Calculated properties

According to r2SCAN+rVV10, 16-formula-unit rock-salt MgO supercell with 1 Zr_Mg and 1 V_Mg (lowest-energy configuration found, relaxed to zero stress, space group I4/mmm) (remark: not checked against measurements) has a mean bond length of Mg of 2.100 Å, a shortest bond of Mg of 1.976 Å, an effective coordination number of Mg of 5.8, a largest displacement of Mg from its ideal site of 0.14 Å, a mean bond length of Zr of 2.077 Å and a shortest bond of Zr of 2.047 Å.

According to ωB97M-V/SMD//B3LYP-D4, the aqueous cleavage of the Sn-O bond of Sn(CH3)2(OH)-OSn(OH)2CH3 (a cluster model of a tin-oxo resist) by F⁻ (3 further explicit waters, etchant at 1 mol/L, a path on which the metal first binds the new group) (remark: this method missed its lab check; no saddle was found, so a constrained structure stands in for it; includes the metal's uptake of water; the metal may hold too few waters; forms with a further bridge, which can be much lower, were left out) has a Gibbs energy of the second transition state relative to the separated reactants (Sn-O breaks, 25 °C) of 16.2 kJ/mol.

According to r2SCAN, the recoil ejection of GaF from the surface of bare a-InGaZnO4 modified by 2:1 F-for-O replacement (3.4/nm²) (kick along the outward normal to the group GaF as a whole with ligands that it shared with its neighbours, which has 2 Ga-O, 2 Ga-F and 1 F-Zn bonds to the surface and whose Ga lies 1.52 Å below the highest atom, 1.16 nm² cell at 0 K) (remark: not checked against measurements; a learned potential made the glass) has a frozen-atom removal energy (to take neutral GaF far away with every atom frozen) of 9.86 eV.

According to a mean-field microkinetic model on rev-vdW-DF2 (worse than guessing on published processes), thermal atomic layer deposition of MoSi2 from MoO2Br2 followed by Si2H6 on the Si-terminated (112) surface of tetragonal MoSi2 (doses: 10 Pa for 2 s then 100 Pa for 10 s, with 5 s purges) (remark: this model missed its lab check; some by-products' volatility is assumed; saturation is unsure, as dense layers rebuild the surface; no growth of MoSi2, with solid SiO2 favoured; that may be false, as this functional puts deposition too far uphill) has a net Mo growth per cycle (300 °C) of 0.00 atoms/nm² and a net Si growth per cycle (300 °C) of 0.00 atoms/nm².

At the RPBE//rev-vdW-DF2 level, TaI5 adsorbed on Si-terminated TaSi2(10-12) precovered with 13.8 H per nm² (A = 1.53 nm²) (remark: the same calculation in rev-vdW-DF2 missed its lab check on clean surfaces; an adsorbed state may be short-lived; the clean surface was searched harder than the layer; it binds differently on the clean surface) shows a change in adsorption energy from the clean surface (positive if weaker) of 1.17 eV.

According to r2SCAN+rVV10, MoS2 multilayer (6 layers, AbA/BcB/AbA/BcB/CaC/AbA stacking, bottom to top) (atomic planes listed from the bottom, A/B/C for anions and a/b/c for cations) (remark: not checked against measurements) has a mean electrostatic potential at layer 2's atoms minus layer 1's (from the bottom) of -45.6 mV, an electron transfer upward from layer 1 to layer 2 of 1.69 ×10¹² cm⁻², a mean electrostatic potential at layer 3's atoms minus layer 2's (from the bottom) of 54.4 mV, an electron transfer upward from layer 2 to layer 3 of -1.80 ×10¹² cm⁻², a mean electrostatic potential at layer 4's atoms minus layer 3's (from the bottom) of -55.6 mV and an electron transfer upward from layer 3 to layer 4 of 1.79 ×10¹² cm⁻².

According to HISS, Au on Hf's site in HfZrO4 [Pc] (net spin 1 μB at charge -4 and 0 μB at charge -5, in a metastable form at charge -4) (remark: one charge is never the lowest (negative U); it has rearranged away from the named sites; an unsure charge correction; this method missed its lab check) has a transition level above valence band (-4/-5) of 4.40 eV and a transition level below conduction band (-4/-5) of 2.10 eV.

According to PBEsol on HSE06 geometries, Se on Si's site next to interstitial O in diamond cubic Si [Fd-3m] (charge +1, spin 1/2, about Cs symmetry, nucleus: Si with 3 Si at 2.33 to 2.35 Å and 1 Se at 2.59 Å, with the most spin, mean of 2 alike) (remark: probably depends on the cell's size) has a net spin on the atom (in its Voronoi cell) of 0.121 electrons.

At the RPBE on rescaled r2SCAN geometries level, a free-standing 0.23 nm thick (112) film of Al3Hf [I4/mmm] (D022 structure, 1 atomic layer) (remark: not checked against measurements; the relaxation wasn't fully converged) shows an excess energy over the bulk crystal (0 K) of 1.358 eV/atom and an excess energy per nominal surface area (0 K) of 1.46 J/m².

According to transition-state theory on HSE06-D3(BJ)//r2SCAN+rVV10, the ligand transfer O* + SiF4 → O-SiF3* + F*, which hands F to a top Ti atom (originally bonded to 5 O) on adsorbate-free rutile-type TiO2(110) (cell area 1.15 nm²) (remark: not checked against measurements; sensitive to the slab's thickness) has a log10 of the rate of crossing the barrier in s⁻¹ (from the gas at 1 Torr, per free site, 150 °C) of 4.1, a log10 of the rate of crossing the barrier in s⁻¹ (from the gas at 1 Torr, per free site, 250 °C) of 3.6, a log10 of the rate of crossing the barrier in s⁻¹ (from the gas at 1 Torr, per free site, 350 °C) of 3.3, a log10 of the rate constant of crossing the barrier in s⁻¹ (from the adsorbed state, 150 °C) of 7.8, a log10 of the rate constant of crossing the barrier in s⁻¹ (from the adsorbed state, 250 °C) of 8.6 and a log10 of the rate constant of crossing the barrier in s⁻¹ (from the adsorbed state, 350 °C) of 9.1.

According to HSE06 on r2SCAN geometries, an O atom (bonded to 2 Ga and 1 Zn at 1.83 to 1.99 Å) (the lower in coupling of 2 such) in amorphous phase of In-Ga-Zn-O with 1:4:1 cation stoichiometry (melt-quench model no. 7, without defects) (remark: such values missed their lab check; a learned potential made the glass) has a quadrupole coupling C_Q of ¹⁷O of 5.39 MHz.

According to r2SCAN+rVV10, a shorted PbZr0.5Ti0.5O3-based FeCAP (P4mm phase, (001) orientation) with Ni(001) electrodes (17 cation planes, PbO-ended, ordered alloy, face-centred cubic Ni adopting the film's in-plane lattice, monodomain) (remark: not checked against measurements) has a lower principal strain of the electrode to fit the film (positive if tensile) of 2.8 % and a higher principal strain of the electrode to fit the film (positive if tensile) of 2.8 %.

According to ωB97M-V//ωB97X-D3(BJ), the homogeneous gas-phase protolytic reaction between SnCl2 and PH3 producing Sn(PH2)Cl and HCl (remark: this method missed its lab check on activation energies; the saddle lies below the separated products) has an activation enthalpy at 298 K (from separated reactants, singlet path) of 86.2 kJ/mol.

According to r2SCAN ΔSCF on r2SCAN+rVV10 geometries, a surface Si atom (bonded to 4 Ti and Si, and to Ti of the adsorbate; level with the adsorbate-free surface's top heavy atom; one of 2 alike) beside intact adsorbed Ti(OiPr)4 on clean (001)-oriented C54 TiSi2 surface (θ = 0.64 nm⁻²) (remark: its lab check passed, but had no case like this; the thin slab distorts; the surface is metastable, as it has a lower form) has a core-level Si 2p3/2 binding energy (from the Fermi level, calibrated to one measured line) of 98.89 eV, a core-level Si 2p3/2 binding-energy shift (relative to the substrate's own line) of -0.08 eV, an initial-state part of the Si 2p3/2 shift (relative to the substrate's own line) of 0.03 eV and a final-state (screening) part of the Si 2p3/2 shift (relative to the substrate's own line) of -0.11 eV.

At the HSE06 level, a tin–vacancy defect pair (Sn_Ge–v_Si) in zinc-blende GeSi (atomically ordered alloy, global-minimum geometry for each charge state q) (remark: the spin is unsure; not checked against measurements) shows a change in formation energy at a hydrostatic volume change of -1.5% (charge 0) of -90 meV, a change in formation energy at a hydrostatic volume change of +1.5% (charge 0) of 69 meV, a change in formation energy at -2% biaxial strain in the (001) plane in the most favourable orientation (charge 0) of -227 meV, a change in formation energy at +2% biaxial strain in the (001) plane in the most favourable orientation (charge 0) of 37 meV, a change in formation energy at -1% strain under uniaxial stress along [110] in the most favourable orientation (charge 0) of -104 meV and a change in formation energy at +1% strain under uniaxial stress along [110] in the most favourable orientation (charge 0) of -28 meV.

According to r2SCAN, tin at the Σ3 (111)[1-10] symmetric tilt grain boundary in fcc rhodium (A = 0.75 nm² per solute) (remark: only its sign was checked against measurements; the host has moments that may be an artifact) has a Rice-Wang change in the work of separation per solute atom (negative if embrittling) (solute at its most stable site on either fracture surface) of -1.30 eV and a change in the work of separation per area (solute at its most stable site on either fracture surface) of -0.28 J/m².